Computed values

At the r2SCAN meta-GGA level, brianite (Na₂CaMg(PO₄)₂) shows an electron mass (at 15° from the normal to the ab plane) of 0.48 m_e, an electron mass (along b) of 0.49 m_e and an electron mass (at 15° from a) of 0.51 m_e.